K2Ag2GeSe4 [Fddd] by r2SCAN+rVV10 => elastic constant (C44) 12.8 GPa, elastic constant (C55) 16.2 GPa, elastic constant (C66) 7.2 GPa
Ti3TaFe [C2/m, No. 12] by r2SCAN meta-GGA => field gradient Vzz (Ta) 7.90 ×10²¹ V/m², field gradient's asymmetry (Ta) 0.62, quadrupole coupling size (Ta) 605 MHz, highest NQR line (Ta) 124 MHz, field gradient Vzz (Fe) 0.88 ×10²¹ V/m², field gradient's asymmetry (Fe) 0.91
BiIrSe [P213] by r2SCAN meta-GGA => formation energy -0.32 eV per atom
Sr3Pm2PuN6 [C2/m] by r2SCAN shifted to the HSE06 gap => refractive index at long wavelengths 2.78, electronic permittivity 7.75, refractive index at 589 nm 2.96, birefringence at long wavelengths 0.220, birefringence at 589 nm 0.389, onset of direct absorption at 1 per μm 1.54 eV
Rb3Li(SeO3)2 [P-3m1, No. 164] by r2SCAN meta-GGA => highest NQR line (O) 2.62 MHz
HfAuZn [P-62m, No. 189] by r2SCAN meta-GGA => colour CIELAB (L*) 80, colour CIELAB (a*) -1, colour CIELAB (b*) 5, colour CIELAB (C*) 5
UIr2Si2 [P4/nmm, No. 129] by r2SCAN meta-GGA => states at the Fermi level 0.64 per eV per atom
Tl3CaCu2F9 [P-3m1, No. 164] by r2SCAN meta-GGA => sizes of spin moments (with spin-orbit coupling, Cu) 0.77 μB, net spin moment (with spin-orbit coupling) 1.99 μB per formula unit
Ta4BTe8 [Pbam] by HSE06 hybrid DFT => calculated band gap 0.00 eV
Mg4Au5In [P4/mmm] by r2SCAN meta-GGA => unscreened plasma energy of free electrons 7.49 eV, least unscreened plasma energy over polarisations 6.89 eV, plasmonic quality −ε1/ε2 at 633 nm 2.0, sunlight absorbed by an opaque piece 15 %, daylight through a 10 nm film 22 %, width of hyperbolic range 0.00 eV
Ti6NbPt5 [P2/m, No. 10] by r2SCAN meta-GGA => field gradient Vzz (Nb) -1.48 ×10²¹ V/m², field gradient's asymmetry (Nb) 0.28, quadrupole coupling size (Nb) 11.5 MHz, highest NQR line (Nb) 1.90 MHz
K4SiO4 [P21/c, No. 14] by r2SCAN meta-GGA => electrons per atom (filled shells, K 3p) 5.9, band centre from the valence band top (filled shells, K 3p) -12.59 eV, electrons per atom (filled shells, Si 3p) 0.9, band centre from the valence band top (filled shells, Si 3p) -3.00 eV, electrons per atom (filled shells, O 2p) 5.3, band centre from the valence band top (filled shells, O 2p) -1.47 eV
Ti4Sb2N [I4/mmm, No. 139] by r2SCAN meta-GGA => formation energy -0.91 eV per atom
YZn3 [Cmcm, No. 63] by r2SCAN meta-GGA => states at the Fermi level 0.47 per eV per atom
Y2CuAl3 [P3m1, No. 156] by r2SCAN meta-GGA => plasma frequency 2.94 eV, rms Fermi velocity 4.32 ×10⁵ m/s, resistivity times mean free path 27.4 ×10⁻¹⁶ Ω m², lowest plasma frequency 1.56 eV, highest plasma frequency 3.43 eV, resistivity times mean free path along best axis 21.0 ×10⁻¹⁶ Ω m²
Cs3W2OCl10 [I4/mmm, No. 139] by r2SCAN+U+rVV10 => electrons per atom (filled shells, Cl 3p) 5.5, band centre from the valence band top (filled shells, Cl 3p) -2.57 eV